rhombohedral LaGaO<sub>3</sub>, (0001)-plane biaxial strain: +0.75% | PBEsol | strain component in the direction normal to (0001): -0.504 %
HfZrMo<sub>4</sub>N<sub>6</sub> [No. 149], (0001)-plane biaxial strain: -1% | r2SCAN | strain component in the direction normal to (0001): 0.503 %
phenacite-type Ge<sub>3</sub>N<sub>4</sub>, (0001)-plane biaxial strain: +0.5% | PBEsol | strain component in the direction normal to (0001): -0.225 %
CaCu<sub>5</sub> [No. 191], (0001)-plane biaxial strain: +0.5% | r2SCAN | strain component in the direction normal to (0001): -0.504 %
TaMoSe<sub>4</sub> [No. 187], (0001)-plane biaxial strain: -2.25% | PBE+D3(BJ) | strain component in the direction normal to (0001): 0.782 %
Sc2InGaO6 [R3], +1% biaxial strain in the (0001) plane | PBE | strain component in the direction normal to (0001): -0.884 %
Ni<sub>7</sub>Al<sub>2</sub>Ge<sub>2</sub> [No. 187], (0001)-plane biaxial strain: -2.25% | PBEsol | strain component in the direction normal to (0001): 1.210 %
V<sub>2</sub>STe<sub>2</sub> [No. 156], (0001)-plane biaxial strain: -3.6% | PBE | strain component in the direction normal to (0001): 0.949 %
TaMnB<sub>4</sub> [No. 160], (0001)-plane biaxial strain: +1% | PBEsol | strain component in the direction normal to (0001): -0.526 %
Hf<sub>2</sub>NbTi<sub>2</sub>C<sub>5</sub> [No. 160], (0001)-plane biaxial strain: -1.5% | PBE | strain component in the direction normal to (0001): 0.833 %
hexagonal alpha-Al<sub>2</sub>S<sub>3</sub>, (0001)-plane biaxial strain: +2% | PBE | strain component in the direction normal to (0001): -1.253 %
CdZn<sub>4</sub>S<sub>4</sub>Se [No. 160], (0001)-plane biaxial strain: +1.5% | PBEsol | strain component in the direction normal to (0001): -1.002 %